{"compound": "TiPBr", "space_group": "P3m1", "system": "C substituting for P, 1 in 9", "method": "DFT (LDA)", "remark": "doubtful: it includes the strain energy of another functional's geometry", "substitutional energy [eV]": 2.50}
{"compound": "MoAs", "space_group": "P6₃/mmc, no. 194", "system": "point defect W_{Mo} (site 2 of 2), 1 in 16", "method": "DFT (r2SCAN)", "substitutional energy [eV]": 0.79}
{"compound": "Ga3AlO6", "space_group": "R3", "system": "Ge substituting for Ga (site 1 of 3), 1 in 12", "method": "AM05", "remark": "doubtful: it includes the strain energy of another functional's geometry", "substitutional energy [eV]": 2.63}
{"compound": "Sn4As3P", "space_group": "Pm-3m", "system": "Sb substituting for Sn (next to 6 As), 1 in 16", "method": "revPBE", "remark": "doubtful: it includes the strain energy of another functional's geometry", "substitutional energy [eV]": 0.19}
{"compound": "ThOs2B2", "space_group": "Fddd", "system": "Ba substituting for Th, 1 in 6", "method": "r²SCAN+D3(BJ)-ATM", "remark": "doubtful: it includes the strain energy of another functional's geometry", "substitutional energy [eV]": 1.98}
{"compound": "Pt₃TeSe₅", "space_group": "P3m1, no. 156", "system": "point defect P_{Se} (site 3 of 5), 1 in 20", "method": "PBE+D3(BJ)", "substitutional energy [eV]": 0.40}
{"compound": "WReO₆", "space_group": "P4/mmm, no. 123", "system": "point defect Ta_{W}, 1 in 4", "method": "DFT (PBEsol)", "remark": "doubtful", "substitutional energy [eV]": -1.34}
{"compound": "cubic ReO₃", "space_group": "Pm3̄m, no. 221", "system": "vanadium at the Re position, 1 in 8", "method": "DFT (PBEsol)", "remark": "doubtful: it includes the strain energy of another functional's geometry", "substitutional energy [eV]": -1.47}
{"compound": "Sc2InGaO6", "space_group": "R3", "system": "Sn substituting for Ga, 1 in 4", "method": "DFT (PBE)", "substitutional energy [eV]": 2.01}
{"compound": "Al3GaO6", "space_group": "Cm", "system": "Si substituting for Al (site 1 of 3), 1 in 9", "method": "DFT (PBEsol)", "substitutional energy [eV]": 3.65}
{"compound": "CuBiSCl₂", "space_group": "Cmcm, no. 63", "system": "point defect As_{S}, 1 in 6", "method": "PBE+D3(BJ)", "substitutional energy [eV]": 1.60}
{"compound": "Al5PAs4", "space_group": "R3m", "system": "Cd substituting for Al (site 1 of 5), 1 in 15", "method": "DFT (r2SCAN)", "substitutional energy [eV]": 1.83}
{"compound": "GeBi2Sb2Te7", "space_group": "P3m1", "system": "Hf substituting for Sb (site 1 of 2), 1 in 6", "method": "DFT (r2SCAN)", "remark": "doubtful: it includes the strain energy of another functional's geometry", "substitutional energy [eV]": -1.49}
{"compound": "SiPBr", "space_group": "Ima2, no. 46", "system": "point defect Te_{Br}, 1 in 10", "method": "PET-OMat-S+D3(BJ) (machine-learned potential)", "substitutional energy [eV]": 1.03}
{"compound": "In₂Ga₃AlAs₆", "space_group": "P3m1, no. 156", "system": "point defect Mg_{Al}, 1 in 4", "method": "MACE-MPA-0 (machine-learned potential)", "substitutional energy [eV]": 0.16}
{"compound": "ordered In₀.₅Al₀.₅P₀.₅As₀.₅", "space_group": "R3m, no. 160", "system": "point defect Ge_{As}, 1 in 7", "method": "DFT (PBE)", "remark": "doubtful: it includes the strain energy of another functional's geometry", "substitutional energy [eV]": 1.80}
{"compound": "ordered Ga₀.₇₅Al₀.₂₅As₀.₅P₀.₅", "space_group": "P1, no. 1", "system": "point defect Ge_{Ga} (site 3 of 3), 1 in 12", "method": "r²SCAN+rVV10", "remark": "doubtful: it includes the strain energy of another functional's geometry", "substitutional energy [eV]": 1.93}
{"compound": "HfMoSi₂C₄", "space_group": "P3m1, no. 156", "system": "point defect Fe_{Mo}, 1 in 4", "method": "DFT (r2SCAN)", "substitutional energy [eV]": 0.50}
{"compound": "WMoS4", "space_group": "P-6m2", "system": "V substituting for Mo, 1 in 4", "method": "r²SCAN+D3(BJ)", "substitutional energy [eV]": 0.01}
{"compound": "TaMo3S8", "space_group": "P-6m2", "system": "Fe substituting for Mo (site 1 of 2), 1 in 9", "method": "MACE-MPA-0 (machine-learned potential)", "remark": "doubtful: it includes the strain energy of another functional's geometry", "substitutional energy [eV]": 2.55}
{"compound": "TiWAl₆", "space_group": "P4/mmm, no. 123", "system": "point defect Fe_{W}, 1 in 4", "method": "MACE-MPA-0 (machine-learned potential)", "substitutional energy [eV]": 0.11}
{"compound": "CuPt-ordered InAs₀.₅Sb₀.₅", "space_group": "R3m, no. 160", "system": "point defect Ga_{In} (next to 3 As and 1 Sb), 1 in 14", "method": "DFT (PBEsol)", "substitutional energy [eV]": 0.09}
{"compound": "Cs₂PdBr₄", "space_group": "P4/mmm, no. 123", "system": "point defect S_{Br}, 1 in 16", "method": "MACE-MPA-0 (machine-learned potential)", "substitutional energy [eV]": 1.89}
{"compound": "NbMo₃C₂N₂", "space_group": "P3m1, no. 156", "system": "point defect P_{C} (next to 6 Mo), 1 in 8", "method": "PET-OMAD-S (machine-learned potential)", "substitutional energy [eV]": 0.13}
{"compound": "AgIn₃", "space_group": "P6₃/mmc, no. 194", "system": "point defect Ni_{Ag}, 1 in 6", "method": "DFT (r2SCAN)", "substitutional energy [eV]": 0.31}
{"compound": "In2Al4PAs5", "space_group": "P3m1", "system": "Zn substituting for Al (next to 2 Al, 3 As and 3 P), 1 in 12", "method": "DFT (PBEsol)", "substitutional energy [eV]": 0.83}
{"compound": "MgCdZnO₃", "space_group": "P2₁/m, no. 11", "system": "point defect Cu_{Cd}, 1 in 4", "method": "DFT (LDA)", "remark": "doubtful: it includes the strain energy of another functional's geometry", "substitutional energy [eV]": 1.59}
{"compound": "WSSe", "space_group": "P3̄m1, no. 164", "system": "point defect P_{S}, 1 in 8", "method": "MACE-MPA-0 (machine-learned potential)", "remark": "doubtful: it includes the strain energy of another functional's geometry", "substitutional energy [eV]": 1.49}
{"compound": "Ru", "space_group": "Fm3̄m, no. 225", "system": "point defect Zn_{Ru}, 1 in 27", "method": "DFT (PBE)", "remark": "doubtful: it includes the strain energy of another functional's geometry", "substitutional energy [eV]": 0.03}
{"compound": "TiTaSi₄", "space_group": "P1̄, no. 2", "system": "point defect Ni_{Si} (next to 4 Si, 3 Ta and 1 Ti), 1 in 24", "method": "DFT (PBE)", "substitutional energy [eV]": -1.47}
{"compound": "ordered AlTe₀.₅Se₀.₂₅S₀.₂₅", "space_group": "P3m1, no. 156", "system": "point defect Ge_{Al} (site 2 of 4), 1 in 16", "method": "PBE+D3(BJ)", "substitutional energy [eV]": 1.53}
{"compound": "ScAlO3", "space_group": "R32", "system": "In substituting for Sc, 1 in 8", "method": "DFT (PBEsol)", "substitutional energy [eV]": 5.01}